DFT results

formula & symmetry & case & functional & remark & result \\
\hline
tetragonal Ga$_{2}$Te$_{3}$ & No. 109 & Sb substitutional on Te (2-fold site), 1 in 18 & r²SCAN & - & net spin magnetic moment per cell 1 μ_B; largest on-site spin moment 0.372 μ_B \\
chalcopyrite CdGeAs$_{2}$ & - & W substitutional on Ge, 1 in 8 & LDA & doubtful: the moment doesn't fit the electron count, so bands are partly filled on this k-mesh & net spin magnetic moment per cell 1.185 μ_B; largest on-site spin moment 0.635 μ_B \\
orthorhombic SnZrS$_{3}$Se & No. 31 & neutral interstitial Zr, 24-atom cell & LDA & doubtful & net spin magnetic moment per cell 0.428 μ_B; largest on-site spin moment 0.059 μ_B \\
cubic Laves phase Rh$_{2}$Yb & - & neutral Rh vacancy, 24-atom cell & r²SCAN & doubtful; 4f moments left out & net spin magnetic moment per cell 0.620 μ_B \\